Calculated properties

formula & space group & system & functional & remark & result \\
\hline
clean Ru(0001) & - & reaction Ru(EtCp)2 → C14H17Ru* + H* (by C-H scission; Ru(EtCp)2 = bis(ethylcyclopentadienyl)ruthenium) at a full inhibitor layer of acetic acid (bound by AcOH → C2H3O2* + ½ H2; 7.6 per nm²), surface cell area 1.57 nm² & optB88-vdW//r²SCAN+rVV10 & not checked against measurements; from a constrained structure, not a true saddle; the inhibitors move aside, over an unknown barrier & transition-state energy (relative to the separated reactants) 3.35 eV; activation barrier (from the adsorbed state) 3.98 eV; shift of the transition-state energy by the inhibitor (inhibited less uninhibited surface, each at its best site) 5.02 eV \\
TlCu4Se3 (thallium copper selenide) & P4/mmm & geometry optimized at the r²SCAN level & r²SCAN with spin–orbit coupling + Boltzmann transport with a constant relaxation time & the same calculation in r2SCAN missed its lab check on Hall coefficients for a constant mean free path; the mean Hall coefficient's sign depends on the scattering that is assumed; so anisotropic that a polycrystal's value can lie far from the mean & ordinary weak-field Hall coefficient at 295 K (negative if electron-like) (field along a) -4.15 ×10⁻¹⁰ m³/C; ordinary weak-field Hall coefficient at 295 K (negative if electron-like) (field along c) 3.22 ×10⁻¹⁰ m³/C; ordinary weak-field Hall coefficient at 295 K (negative if electron-like) (averaged over directions) -1.69 ×10⁻¹⁰ m³/C \\
shorted FeCAP made of (001)-oriented Pca21 Hf0.5Zr0.5O2 and (111)-oriented, nitrogen-terminated NbN electrodes & - & NaCl-type NbN strained onto a cation-ordered film of 8 cation planes, sharp-interface monodomain model, polarization relative to the cubic CaF₂-type structure & TASK on r²SCAN+rVV10 geometries & the same calculation in r2SCAN+rVV10 missed its lab check; an electrode reconstructed; includes any change in the interface's bonding & change in the electron barrier on polarization switching (pointing away from the electrode minus toward it) -1.56 eV \\
amorphous InGaZnO4 of low density (5.53 g/cm³) & - & O atom (bonded to 3 Ga; to 1 In and 3 Ga without the defect; 2.54 Å from the defect) at an O vacancy (charge +2; the missing O was bonded to 2 Ga and 1 Zn; nearest metals Ga at 1.8 Å, Zn at 2.0 Å, Ga at 2.1 Å, Ga at 3.3 Å and Ga at 3.7 Å) & r2SCAN & such values missed their lab check; a learned potential made the glass; the sign means little, as η is near 1 & quadrupole coupling C_Q of ¹⁷O -4.98 MHz; field-gradient asymmetry η 0.97 \\